DFT results

Ta4Nb4Ru in I4/mmm was studied in BEEF-vdW (remark: doubtful: it includes the strain energy of another functional's geometry), where its mixing enthalpy with respect to I4/mmm Ta8Ru and I4/mmm Nb8Ru equals 25.93 meV per atom.